DFT results

Hf/N-terminated diamond(111) metal-semiconductor junction
functional: r2SCAN meta-GGA
interfacial energy: 0.80 J/m^2

Ta₂Si/Si(111) metal-semiconductor junction, with H segregation
functional: r2SCAN meta-GGA
interfacial energy: 1.42 J/m^2

ScSi/Si(110) metal-semiconductor junction, with La segregation
functional: r2SCAN meta-GGA
interfacial energy: 0.36 J/m^2

Li/ZnSe(001) metal-semiconductor junction
functional: r2SCAN meta-GGA
interfacial energy: -3.78 J/m^2

Ti/diamond(100) metal-semiconductor junction
functional: r2SCAN meta-GGA
interfacial energy: 1.85 J/m^2

NiSb₂/Ga₂AsSb(001) metal-semiconductor junction
functional: r2SCAN meta-GGA
interfacial energy: 0.96 J/m^2

Ir/AlGaSb₂(001) metal-semiconductor junction
functional: r2SCAN meta-GGA
interfacial energy: 0.12 J/m^2

Hf2Cu on Si(110)
functional: r2SCAN meta-GGA
interfacial energy: 0.06 J/m^2

CoSi on Si(111), with segregated Zn
functional: r2SCAN meta-GGA
interfacial energy: 1.54 J/m^2

Be on CdTe(001)
functional: r2SCAN meta-GGA
interfacial energy: 1.52 J/m^2

YNi/ZnSe(001) metal-semiconductor junction
functional: r2SCAN meta-GGA
interfacial energy: -1.35 J/m^2

Ga/GaP(110) metal-semiconductor junction
functional: r2SCAN meta-GGA
interfacial energy: 0.82 J/m^2

Nb/ZnSe(110) metal-semiconductor junction
functional: r2SCAN meta-GGA
interfacial energy: -0.06 J/m^2

Zr₂Co/6H-SiC(0001) metal-semiconductor junction
functional: r2SCAN meta-GGA
interfacial energy: 0.34 J/m^2

LaB₆/diamond(110) metal-semiconductor junction
functional: r2SCAN meta-GGA
interfacial energy: 3.97 J/m^2

Hf₅Si₃/3C-SiC(110) metal-semiconductor junction
functional: r2SCAN meta-GGA
interfacial energy: 2.09 J/m^2

GdSi₂/Ge(100) metal-semiconductor junction
functional: r2SCAN meta-GGA
interfacial energy: -0.19 J/m^2

YGe on AlP(001)
functional: r2SCAN meta-GGA
interfacial energy: -0.08 J/m^2

PdGe/ZnO(0001̄) metal-semiconductor junction
functional: r2SCAN meta-GGA
interfacial energy: 0.40 J/m^2

TaSn₂/6H-SiC(0001) metal-semiconductor junction
functional: r2SCAN meta-GGA
interfacial energy: 1.51 J/m^2

Cu₂Sb/Ge(111) metal-semiconductor junction
functional: r2SCAN meta-GGA
interfacial energy: 0.36 J/m^2

α-FeSi2 on Si(001), with segregated S
functional: r2SCAN meta-GGA
interfacial energy: 1.02 J/m^2

Pt₃Ga/4H-SiC(0001̄) metal-semiconductor junction
functional: r2SCAN meta-GGA
interfacial energy: 0.28 J/m^2

Ti3SiC2 on SiGe(001)
functional: r2SCAN meta-GGA
interfacial energy: 1.18 J/m^2